r2SCAN meta-GGA gives Ca1 Hf1 O6 Sn1 Sr1 (I-4) (remark: doubtful: it includes the strain energy of another functional's geometry) a ΔE_mix vs. I4/m Sr2HfSnO6 and I4/m Ca2HfSnO6 of 2.003 meV/atom.